Q: What does r2SCAN meta-GGA give for arsenic on the silicon site neighboring sulfur on the carbon site in 4H-carborundum in P6$_{3}$mc (ground-state structure at each charge state q) (remark: the pair may not be bound; not checked against measurements)?
A: The lowest principal value of the elastic dipole (positive if it expands the crystal) (charge +2, Fermi level at the valence band top) is 15.2 eV, the middle principal value of the elastic dipole (positive if it expands the crystal) (charge +2, Fermi level at the valence band top) is 21.6 eV and the highest principal value of the elastic dipole (positive if it expands the crystal) (charge +2, Fermi level at the valence band top) is 21.6 eV.